- bare monoclinic ZrO2(001), ordered monolayer of the carboxylic acid C11H5F17O2 (R-COOH → RCOO* + H*, R = 1H,1H,2H,2H-perfluorodecyl, H* on a surface anion), 3.73 molecules per nm², 1 per cell: optB88-vdW on rev-vdW-DF2 geometries (remark: not checked against measurements; the surface may rebuild to a lower form; includes a rearrangement of the surface) average reaction energy per adsorbate (uncoated surface and gas as reference, negative = favourable) -3.49 eV